Calculated properties

Crystal, Space group, Functional, Remark, Energy of mixing from InNbS2Se2 and ScNbS2Se2 in the Pm structure [meV/atom]
Nb2InScS4Se4, "Cm, monoclinic", optB88-vdW, doubtful: it includes the strain energy of another functional's geometry, 7.163